r2SCAN+rVV10 predicts that the band of the antisymmetric C-H stretch of CH3 bonded to N (the lower in wavenumber of 2 such; 2 modes per cell) at the reacting site after the step N-H* + Mo(NtBu)2(NMe2)2 → N-Mo(NtBu)2(NMe2)* + HNMe2 on β-Si3N4(0001) with 6.0 NH2 and 6.0 NH per nm² (1.5 nm² cell) (remark: not checked against measurements; the product may have lower forms) has an IR intensity per cell from the dynamic dipole normal to the surface of 15 km/mol. PBEsol predicts that the band of the antisymmetric Ga-Cl stretch of Cl bonded to Ga (one mode per cell) at the reacting site after the step GaCl3(g) → GaCl2* + Cl* (at two bonded surface atoms (bare Si and bare Si)) on otherwise H-passivated (110) surface of Si (supercell cross-section 1.3 nm²) (remark: not checked against measurements; the product may have lower forms; rough, from few k-points) has an absolute IR intensity A per cell (E ∥ surface, both directions summed) of 110 km/mol. rev-vdW-DF2 predicts that the band of the bend of CH bonded to two C and Hf (mixed with the C-C stretch of CH bonded to two C and Hf; the 2nd highest in wavenumber of 4 such; 6 modes per cell) at the reacting site after the step O-H* + Hf(MeCp)2Me(OMe) → O-Hf(MeCp)2Me* + MeOH on α-cristobalite SiO2(101) with 4.9 single silanols per nm² (1.6 nm² cell) (remark: not checked against measurements; the product may have lower forms) has an IR intensity per cell from the dynamic dipole normal to the surface of 18 km/mol. rev-vdW-DF2 gives the band of the antisymmetric W-F stretch of F bonded to Mo and W (2 modes per cell) at the reacting site before the step WF5* → WF4* + F* (earlier: WF6 dissociates at its bond to F) on bare molybdenum (110) substrate (supercell cross-section 1.1 nm²) (remark: not checked against measurements) an IR intensity per cell from the dynamic dipole normal to the surface of 0.2 km/mol. PBEsol predicts that the band of the skeletal bend at Si bonded to four O (mixed with the skeletal bend at O bonded to C and Si; rock of CH3 bonded to C; the higher in wavenumber of 2 such; one mode per cell) at the reacting site after the step O-H* + Si(OEt)4 → O-Si(OEt)3* + EtOH on a-InGaZnO4 (6.9 OH/nm²) (supercell cross-section 1.2 nm²) (remark: not checked against measurements; one small patch, and a learned potential made the glass; the product may have lower forms) has an IR intensity per cell from the dynamic dipole normal to the surface of 0.2 km/mol. PBEsol gives the band of the Al-C stretch of CH3 bonded to Al (mixed with the rock of CH3 bonded to Al; one mode per cell) at the reacting site after the step AlMe3 → AlMe2* + Me* on Ru(0001) with hcp-site O at one-quarter-monolayer coverage in a (2×2) arrangement (supercell cross-section 1.0 nm²) (remark: not checked against measurements; the product may have lower forms) an IR intensity per cell from the dynamic dipole normal to the surface of 16 km/mol. PBEsol gives the band of the Si-O stretch of O bonded to two Hf and Si (one mode per cell) at the reacting site after the step SiCl4 → SiCl3* + Cl* on bare monoclinic HfO2(-111) (1.3 nm² cell) (remark: not checked against measurements; the product may have lower forms) an IR intensity per cell from the dynamic dipole normal to the surface of 140 km/mol. r2SCAN+rVV10 predicts that the band of the wag of SiH2 bonded to three Ir (mixed with the in-plane vibration of H bonded to three Ir; one mode per cell) at the reacting site before the step SiH3* → SiH2* + H* (earlier: SiH4 dissociates at its bond to H) on bare iridium (111) substrate (supercell cross-section 1.0 nm²) (remark: not checked against measurements; one H had left the Si atom beforehand, which the equation doesn't show) has an IR intensity per cell from the dynamic dipole normal to the surface of 1.8 km/mol. rev-vdW-DF2 predicts that the band of the O-H stretch of OH bonded to three Al (one mode per cell) at the reacting site after the step O-H* + HfCl4 → O-HfCl3* + HCl on (1-102)-oriented α-Al2O3 with a hydroxylated surface (4.1 terminal and 4.1 bridging OH sites/nm²) (supercell cross-section 1.2 nm²) (remark: not checked against measurements; the product may have lower forms) has an IR intensity per cell from the dynamic dipole normal to the surface of 10 km/mol.